Computed values

cubic zinc telluride, Ni_Zn defect, net spin 2 μB at charge 0 and 1 μB at charge -1
functional: r2SCAN meta-GGA
remark: such energies were too low in their lab check
vertical emission energy for radiative electron capture at charge state 0: 0.76 eV
E_abs for electron photoemission to the conduction band from q = -1 (vertical): 1.05 eV
vertical emission energy for radiative hole capture at charge state -1: 0.75 eV
vertical optical ionization energy, hole to the valence band, initial charge state 0: 1.04 eV

In dangling bond (backed by two As and two O) near the Al2O3/In-terminated InAs(001) interface, 1.0 Å into the InAs from interface 1, the upper cation-terminated (001) face of InAs against Al2O3
functional: HSE06 hybrid DFT
remark: one site in one model
net magnetic moment (spin only) in charge state +1: 0.00 μ_B
d_min of the In atom (bond to O, q = +1): 2.162 Å
IAO charge on the indium atom (q = +1): 0.77 e

polar orthorhombic (Pca21) ZrO2 with Y on 6.25% of the cation sites and W on 3.12% of the cation sites, stress-free, one quasi-random Zr29Y2WO64 cell, uniform polarization reversal with the polar and spacer layers swapping roles
functional: DFT-LDA
remark: the same calculation in r2SCAN+rVV10 missed its lab check; real films switch at far lower fields
ideal coercive field from the steepest point of the switching energy profile, forward: 9.3 MV/cm
intrinsic E_c from the steepest slope of the path (backward): 8.9 MV/cm

alpha-cristobalite SiO2 (101) surface, single silanol coverage 4.9 /nm², reaction O-Ni(iPr-amd)* + N2H4 → O-Ni(NHNH2)* + HiPr-amd (co-reactant's ligand exchange; following O-H* + Ni(iPr-amd)2 → O-Ni(iPr-amd)* + HiPr-amd; the grafted Ni is bonded to one O and one OH of the surface; iPr-amd = N,N'-diisopropylacetamidinato), 1.63 nm² cell
functional: r²SCAN+rVV10
remark: the reference surface isn't in its lowest form; the reference surface relaxed to a lower form; the surface rearranged as it relaxed
TS distance between the H and N atoms that become bonded: 1.29 Å
TS distance between the Ni and N atoms that become bonded: 1.84 Å
transition-state interatomic distance of the N–H bond broken in the reaction: 1.28 Å
transition-state interatomic distance of the Ni–N bond broken in the reaction, smaller of two values: 1.91 Å
R(Ni-N) in the transition-state geometry, longer of the two bonds broken: 2.94 Å
lower bound on the imaginary frequency of the transition state: 1022 cm-1

single W adatom on Ta(110) with Bi in a quarter of its top layer
functional: r²SCAN+rVV10
remark: not checked against measurements; a lower site may have been missed; the adatom is metastable, as it's lower once it enters or rearranges the surface; it may sink or react before it hops; probably depends on the cell's size; the added element's arrangement is assumed
ΔE_hop, easy direction: 1.078 eV
energy barrier for the exchange mechanism with a surface atom: 0.217 eV

Rh in Fm-3m, Cu-O pair (Cu on Rh's site and interstitial O), 108-site supercell, 1.84 Å apart, sharing no host neighbours, O beside 3 Rh
functional: RPBE on rescaled r²SCAN geometries
remark: not checked against measurements
binding energy (positive for attraction): 0.294 eV

the aqueous cleavage of the Si-O bond of Si(OH)2F-OSiH3 (a cluster model of SiO2) by HF, 6 further explicit waters, etchant at 1 mol/L, associative path
functional: PBE0-D3(BJ)/SMD//B3LYP-D4
remark: this method missed its lab check
free energy of the pre-reaction complex with respect to the isolated reactants at 25 °C: 9.8 kJ/mol
Gibbs free energy of the first transition state (Si-F bond formation) relative to the separated reactants at 25 °C: 38.4 kJ/mol
Gibbs free energy of the first intermediate (adduct) relative to the separated reactants at 25 °C: 19.1 kJ/mol
relative free energy of the second transition structure (H transfer) at 25 °C, with the sum of the isolated reactants set to zero: 38.6 kJ/mol
ΔG of the second intermediate vs. separated reactants (adduct, 25 °C): 35.2 kJ/mol
free energy at 25 °C of the third activated complex (cleavage of the Si-O bond) with the separated reactants taken as zero: 39.8 kJ/mol

a-InGaO (In:Ga = 1:1), O atom (bonded to 3 In and 1 Ga; 3.56 Å from the defect) at an O vacancy with one H 2.4 Å away (charge -1; as H on metal; the missing O was bonded to 1 In and 2 Ga; the metals nearest to the vacant site are Ga at 1.3 Å, In at 1.9 Å, Ga at 2.2 Å, Ga at 3.6 Å and In at 3.6 Å)
functional: r2SCAN meta-GGA
remark: such values missed their lab check; a learned potential made the glass; metals trap two of the electrons, and in HSE06 such forms are almost never as stable as charge +1
¹⁷O C_Q: 1.93 MHz
EFG asymmetry parameter η: 0.51

otherwise H-covered InN(0001), reaction C2H5* + H* → C2H6(g) (recombinative desorption) at two neighbouring top atoms (In-C2H5 and In-H), H on three top atoms in four, 1.30 nm² cell
functional: r²SCAN+rVV10
remark: not checked against measurements; its electronic state is in doubt
net reaction energy to the desorbed, separated products: 0.54 eV
E_rxn, adsorbed final state, no desorption: 0.11 eV
desorption energy of the gas-phase product: 0.43 eV

amorphous In2O3, In atom (neighbours O at 2.16, 2.20, 2.20, 2.20 and 2.21 Å; H at 1.90 Å; nearest metal In at 3.10 Å; 1.9 Å from the defect) at an O vacancy holding one H (charge +1; as H on metal; the missing O was bonded to 4 In; nearest metals In at 2.0 Å, In at 2.1 Å, In at 2.2 Å, In at 2.9 Å and In at 3.5 Å)
functional: r²SCAN ΔSCF
remark: not checked against measurements; a learned potential made the glass; without the cell's charged background, about 0.2 eV higher per unit of positive charge
In 3d XPS binding energy shift vs. the mean over In atoms in the defect-free film: 0.13 eV

an O vacancy in amorphous In-Ga-Zn oxide (In:Ga:Zn = 2:1:2), mean over sites
functional: DD-PBE0
remark: a learned potential made the glass; not checked against measurements; leaves out sites that trap nothing, so probably too deep for the whole film; some of its traps are shallow in r2SCAN, and may ionise in a larger cell
(2+/0) CTL below the CBM: -0.01 eV
energy separation E_C − E_T for the +2/0 transition, each charge state having made any downhill hop: -0.13 eV

ruthenium metal (Ru) in No. 225, in shear on (110) along [1-10], other stresses relaxed
functional: DFT (PBEsol)
remark: past the first instability in r2SCAN
true shear stress at a shear strain of 14%: 20.0 GPa
true shear stress at a shear strain of 17.5%: 24.4 GPa
true shear stress at a shear strain of 21%: 27.8 GPa
true shear stress at a shear strain of 24.5%: 29.6 GPa
true shear stress at a shear strain of 26.3%: 29.9 GPa
true shear stress at a shear strain of 28%: 29.6 GPa

wurtzite gallium(III) nitride in No. 186, B_Ga-Sc_Ga associate, charge 0, Cs symmetry, local vibrational mode: the 5th highest of 6, in a phonon gap
functional: r2SCAN meta-GGA
remark: its lab check passed, but had no case like this
harmonic vibrational wavenumber: 447 cm-1
harmonic local-mode frequency with boron-10 substituted for the defect's boron-11 atom: 449 cm-1
harmonic vibrational frequency with one ¹⁴N atom 1.75 Å from the defect's B replaced by ¹⁵N: 438 cm-1

bare WC(0001), ending in W, ordered monolayer of the phosphonic acid C6H7O3P (R-PO(OH)2 → RPO3H* + ½ H2, R = phenyl), 3.42 molecules per nm², 1 per cell
functional: rev-vdW-DF2
remark: this kind of calculation missed its lab check
film thickness from the topmost atom of the uncoated substrate to the topmost atom of the monolayer, ignoring hydrogen: 7.3 Å

GaAs(001)-c(4×4)α, otherwise clean, reaction C2H5* → C2H5(g) (desorption of a radical) at a surface Ga atom, a neighbouring As bears nothing, the dimer is the middle one of its block, 1.28 nm² cell
functional: HSE06-D3(BJ)//r²SCAN+rVV10
remark: not checked against measurements; its electronic state is in doubt
reaction energy for desorption: 1.68 eV

zinc-blende gallium(III) phosphide, Pb_Ga defect
functional: DD-RSH-CAM
remark: spin-orbit coupling matters here, and is left out; a charge may not be stable; this method missed its lab check
(+/0) CTL above the VBM: 1.77 eV
(+/0) CTL below the CBM: 0.54 eV
(0/-) CTL above the VBM: 1.99 eV
(0/-) CTL below the CBM: 0.32 eV

sapphire (aluminum oxide), Zn_Al-V_Al associate, in its lowest form at each charge
functional: DD-r²SCAN
remark: the spin is unsure; the supercell may bias an open shell's anisotropy; not checked against measurements
change in formation energy per unit tensile biaxial strain in the (001) plane for charge state -1 with the Fermi level at the valence band maximum: -325 meV/%
rate of change of the formation energy with uniaxial-stress tensile strain along [100], q = -1, Fermi energy at the valence band edge, lowest value over orientations: -128 meV/%
upper limit over orientations of the formation energy vs. tensile strain slope, uniaxial stress along [100], charge -1, Fermi energy at the valence band edge: -105 meV/%

6-cation-layer free-standing (0001) slab of hexagonal wurtzite ZnO (P63mc), 2×2 cell, with 1 × (NH2⁻ added on the positive face and H⁺ added on the negative face) per 36 Å² cell
functional: r²SCAN on r²SCAN+rVV10 geometries
remark: not checked against measurements; unsure, as the film's gap is nearly or fully closed in r2SCAN+rVV10; includes the effect of the field from its faces' net charge
surface excess energy per unit area relative to the parent crystal and gaseous NH3 at 0 K, averaged over both sides: 1.103 J m⁻²
total energy referenced to the bulk P63mc wurtzite crystal and isolated NH3 molecules (T = 0 K): 207.5 meV per cation

low-density a-InGaZnO4 (ρ = 5.24 g/cm³), hydroxyl's O at interstitial H (charge +1)
functional: HSE06 ΔSCF on r²SCAN geometries
remark: a learned potential made the glass; without the cell's charged background, about 0.2 eV higher per unit of positive charge; some sites aren't minima in HSE06; some sites include a lasting rearrangement of the glass
site-averaged oxygen 1s core-electron binding energy shift (ΔCEBE) for the 5 sites bonded to 1 indium and 1 gallium atoms, relative to the oxygen mean in the defect-free film: 1.73 eV
average O 1s chemical shift for oxygen bonded to 3 Zn (3 sites, relative to the mean oxygen binding energy in the defect-free film): 1.39 eV

cubic scandia in No. 206, Al_Sc-V_Sc associate, charge 0, C1 symmetry, local vibrational mode: the highest of 2 found about its light atoms, mainly a stretch of O-O
functional: HSE06 at r²SCAN's lattice
remark: its lab check passed, but had no case like this
harmonic vibrational wavenumber: 1293 cm-1

AsGaIn≡As• centre near the interface of Al2O3 on As-terminated In0.5Ga0.5As(001), 1.4 Å into the In0.5Ga0.5As from interface 2, the lower As-terminated (001) face of In0.5Ga0.5As against Al2O3, total charge 0, reaction: As-H + H′2 → As-H′ + HH′
functional: r2SCAN meta-GGA
remark: one path at one site in one model; an end point may not be fully relaxed; more than one step, with one saddle converged; not checked against measurements
barrier height for the reverse reaction: 0.78 eV

Si–C bond cleavage by aqueous OH⁻ in the low-k organosilicate cluster model Si(OH)3-CH3, 1 further explicit water, etchant at 1 mol/L, associative path
functional: ωB97M-V/SMD//B3LYP-D4
remark: this method missed its lab check; B3LYP-D4 and ωB97M-V disagree, so the saddle may be misplaced; with so few waters the barrier may be far off
largest free energy barrier at 25 °C measured from the reactants or any preceding minimum: 109.5 kJ/mol
log10 of the reaction rate per bond in 1/s from the Eyring equation at 25 °C with 1 M etchant: -6.4
log_10 of the per-bond second-order Eyring rate constant (M⁻¹ s⁻¹) at 25 °C in the dilute limit: -3.8

amorphous Ga2O3, O atom (neighbours Ga at 1.85 Å (which has 4 O), Ga at 1.87 Å (4 O), Ga at 1.95 Å (5 O); 3.12 Å from the defect) at an O vacancy (charge 0; the missing O was bonded to 3 Ga; nearest metals Ga at 1.6 Å, Ga at 1.7 Å, Ga at 1.8 Å, Ga at 3.2 Å and Ga at 3.4 Å), 1 eV broadening, energy scale calibrated to ZnO's measured peak
functional: LAK with a full core hole on r²SCAN geometries
remark: not checked against measurements; a learned potential made the glass
cross section at the 1st of 3 maxima in the O K-edge NEXAFS spectrum: 0.98 Mb
cross section at the 2nd of 3 maxima in the O K-edge NEXAFS: 0.96 Mb
O K-edge NEXAFS cross section at the 3rd of 3 maxima: 0.43 Mb

OH/H-terminated Si0.5Ge0.5(100) (OH on Si and H on Ge of each dimer, alternating sides along the row), In atom (in C2H6In; bonded to 2 C, and to O of the surface) of the adsorbed product of the step O-H* + InMe3 → O-InMe2* + CH4, coverage 0.82 per nm²
functional: r²SCAN+rVV10
remark: one random arrangement of the alloy; the product may have lower forms
minimum bond distance r_min(In–C): 2.13 Å
longest In–C bond length: 2.14 Å
adsorbate–substrate bond distance d(In–O): 2.08 Å
vertical offset Δz from the highest non-H atom of the pre-adsorption surface: 1.3 Å